First-principles data

- Cl adatom on free-standing monolayer 2H-MoS2: dielectric-dependent range-separated hybrid r2SCAN ground-state charge for electron chemical potential at midgap 0.00 e, upper end of the range of stable charges 1 e, lowest accessible stable charge state q -1 e
- vanadium atom replacing one tungsten atom in a freestanding 2H-phase WS2 monolayer biaxially stretched by 2%: hybrid DFT (HSE06) ground-state charge for electron chemical potential at midgap -1 e, upper end of the range of stable charges 0.00 e, lowest accessible stable charge state q -1 e
- an adatom of F on free-standing monolayer 2H-WSe2: r2SCAN+rVV10 ground-state charge for electron chemical potential at midgap -1 e